ωB97X-D3(BJ) run on gas-phase formation of PH2SiHI2 and H2 from SiH2I2 and PH3 by protonolysis finished: entropy change from separated reactants to the transition state on the singlet potential energy surface at 298 K and 1 bar = -146.6 J/(mol K), ZPE contribution to ΔH‡ relative to the separated reactants on the singlet surface = -2.7 kJ mol⁻¹
ωB97X-D3(BJ) run on gas-phase formation of SiBrF3 and HF from SiF4 and HBr by protonolysis finished: entropy change from separated reactants to the transition state on the singlet potential energy surface at 298 K and 1 bar = -122.9 J/(mol K), ZPE contribution to ΔH‡ relative to the separated reactants on the singlet surface = 0.7 kJ mol⁻¹